First-principles data

| Crystal | Case | Method | Remark | Isotropic ¹⁷O hyperfine constant a_iso [MHz] | Principal ¹⁷O hyperfine coupling constant of smallest magnitude [MHz] | Intermediate-magnitude principal component of the oxygen-17 hyperfine interaction [MHz] | Oxygen-17 principal hyperfine parameter A of largest magnitude [MHz] |
|---|---|---|---|---|---|---|---|
| amorphous gallium zinc oxide with an atomic Ga:Zn ratio of 1:1 | O atom (neighbours Ga at 1.85 Å (which has 4 O), Ga at 1.85 Å (3 O), Zn at 2.04 Å (4 O); 2.52 Å from the defect) at an O vacancy (charge +1; the missing O was bonded to 2 Ga and 2 Zn; nearest metals Ga at 1.7 Å, Zn at 2.0 Å, Ga at 2.5 Å, Zn at 2.7 Å and Zn at 2.9 Å) | LAK on r2SCAN geometries | not checked against measurements; a learned potential made the glass; this form is never the stable one in HSE06 | -87.0 | -75.0 | -76.0 | -109 |
| a-InGaZnO4 model prepared by cooling at 3 K/ps | O atom (neighbours Zn at 1.99 Å (which has 4 O), In at 2.17 Å (6 O), In at 2.25 Å (6 O), In at 2.27 Å (6 O); 2.47 Å from the defect) at interstitial H (charge 0; as H on metal; nearest metals Zn at 1.8 Å, Zn at 1.9 Å, In at 2.5 Å, Ga at 2.8 Å and Zn at 3.4 Å) | LAK on r2SCAN geometries | a learned potential made the glass; the structure isn't a minimum in HSE06; this form is never the stable one in HSE06 | -27.5 | -14.3 | -14.6 | -53.7 |
| non-crystalline In–Ga–Zn oxide with [In]:[Ga]:[Zn] = 1:2:1 | O atom (neighbours Ga at 1.87 Å (which has 4 O), Ga at 2.03 Å (6 O), Zn at 2.11 Å (4 O), In at 2.28 Å (4 O); 4.24 Å from the defect) at an O vacancy holding one H (charge 0; as H on metal; the missing O was bonded to 1 In and 2 Ga; nearest metals Ga at 1.9 Å, In at 2.6 Å, Ga at 2.7 Å, In at 3.0 Å and In at 3.6 Å) | r²SCAN | not checked against measurements; a learned potential made the glass; this form is never the stable one in HSE06 | -59.5 | -47.0 | -47.1 | -84.2 |
| non-crystalline In–Ga–Zn oxide with [In]:[Ga]:[Zn] = 4:2:3 | O atom (neighbours Zn at 2.04 Å (which has 4 O), In at 2.17 Å (5 O), In at 2.24 Å (5 O), In at 2.26 Å (5 O); 2.33 Å from the defect) at interstitial H (charge 0; as H on metal; nearest metals In at 2.0 Å, In at 2.2 Å, Ga at 2.3 Å, In at 2.5 Å and In at 3.3 Å) | r²SCAN | a learned potential made the glass; this form is never the stable one in HSE06 | -30.5 | -12.8 | -13.1 | -65.6 |
| amorphous Ga-Zn oxide (Ga:Zn = 1:5) | O atom (neighbours Ga at 1.85 Å (which has 4 O), Zn at 1.90 Å (4 O), Zn at 1.92 Å (3 O); 2.45 Å from the defect) at interstitial H (charge 0; as H on metal; nearest metals Zn at 1.6 Å, Zn at 1.7 Å, Zn at 2.6 Å, Zn at 2.7 Å and Ga at 3.3 Å) | r²SCAN | a learned potential made the glass; the structure isn't a minimum in HSE06; this form is never the stable one in HSE06 | -10.9 | 2.2 | 2.3 | -37.2 |
| non-crystalline In–Ga–Zn oxide with [In]:[Ga]:[Zn] = 1:3:6 | O atom (neighbours Ga at 1.82 Å (which has 3 O), Zn at 1.97 Å (5 O), In at 2.04 Å (5 O); 3.41 Å from the defect) at an O vacancy holding one H (charge 0; as H on metal; the missing O was bonded to 1 In, 2 Ga and 1 Zn; nearest metals Ga at 1.7 Å, Ga at 1.9 Å, Zn at 1.9 Å, In at 2.6 Å and Ga at 3.2 Å) | r²SCAN | not checked against measurements; a learned potential made the glass; this form is never the stable one in HSE06 | -27.4 | -15.4 | -15.8 | -51.0 |
| non-crystalline In–Ga–Zn oxide with [In]:[Ga]:[Zn] = 2:1:1 | O atom (neighbours In at 2.17 Å (which has 5 O), In at 2.21 Å (5 O), In at 2.21 Å (5 O), In at 2.25 Å (6 O); 2.99 Å from the defect) at an O vacancy (charge +1; the missing O was bonded to 1 In, 1 Ga and 1 Zn; nearest metals Zn at 1.7 Å, Ga at 2.0 Å, In at 2.2 Å, Ga at 2.8 Å and Zn at 3.5 Å) | r²SCAN | not checked against measurements; a learned potential made the glass; it may ionize in a larger cell; this form is never the stable one in HSE06 | -30.8 | -22.9 | -23.1 | -46.5 |
| amorphous In-Zn oxide (In:Zn = 1:2) | O atom (neighbours Zn at 1.89 Å (which has 2 O), Zn at 2.00 Å (4 O), Zn at 2.00 Å (4 O), Zn at 2.02 Å (4 O); 3.13 Å from the defect) at an O vacancy (charge +1; the missing O was bonded to 1 In and 3 Zn; nearest metals Zn at 1.9 Å, Zn at 2.5 Å, In at 2.5 Å, Zn at 2.7 Å and Zn at 3.0 Å) | LAK on r2SCAN geometries | not checked against measurements; a learned potential made the glass; this form is never the stable one in HSE06 | -34.0 | -24.0 | -24.2 | -53.7 |
| non-crystalline In–Ga–Zn oxide with [In]:[Ga]:[Zn] = 3:2:1 | O atom (neighbours Ga at 1.83 Å (which has 3 O), Zn at 1.98 Å (4 O), In at 2.17 Å (6 O); 3.24 Å from the defect) at an O vacancy (charge +1; the missing O was bonded to 2 In and 2 Ga; nearest metals Ga at 1.8 Å, Ga at 1.9 Å, In at 2.2 Å, In at 2.4 Å and Ga at 3.5 Å) | LAK on r2SCAN geometries | not checked against measurements; a learned potential made the glass; this form is never the stable one in HSE06 | -35.2 | -22.8 | -23.3 | -59.4 |
| amorphous In-Ga-Zn oxide (In:Ga:Zn = 10:1:1) | O atom (neighbours In at 2.11 Å (which has 3 O), In at 2.19 Å (6 O), In at 2.21 Å (6 O), In at 2.33 Å (6 O); 3.4 Å from the defect) at an O vacancy (charge +1; the missing O was bonded to 3 In and 1 Zn; nearest metals In at 2.2 Å, In at 2.2 Å, Zn at 2.7 Å, In at 2.8 Å and Zn at 3.7 Å) | r²SCAN | not checked against measurements; a learned potential made the glass; this form is never the stable one in HSE06 | -35.5 | -25.5 | -25.7 | -55.3 |
| amorphous indium zinc oxide with an atomic In:Zn ratio of 1:3 | O atom (neighbours Zn at 1.97 Å (which has 4 O), Zn at 1.99 Å (4 O), Zn at 2.00 Å (4 O), Zn at 2.06 Å (4 O); 2.39 Å from the defect) at interstitial H (charge 0; as H on metal; nearest metals Zn at 1.7 Å, Zn at 2.0 Å, Zn at 2.0 Å, Zn at 2.7 Å and Zn at 3.1 Å) | LAK on r2SCAN geometries | a learned potential made the glass; the structure isn't a minimum in HSE06; this form is never the stable one in HSE06 | -42.3 | -28.3 | -28.7 | -69.8 |
| non-crystalline In–Ga–Zn oxide with [In]:[Ga]:[Zn] = 1:3:2 | O atom (neighbours Ga at 1.84 Å (which has 3 O), Ga at 2.04 Å (4 O), Zn at 2.11 Å (5 O), In at 2.34 Å (5 O); 2.87 Å from the defect) at an O vacancy (charge +1; the missing O was bonded to 2 Ga and 1 Zn; nearest metals Ga at 1.8 Å, Ga at 1.8 Å, Zn at 2.1 Å, Ga at 2.9 Å and Zn at 3.5 Å) | HSE06 on r2SCAN geometries | not checked against measurements; a learned potential made the glass; this form is never the stable one in HSE06 | -32.4 | -20.6 | -20.8 | -55.9 |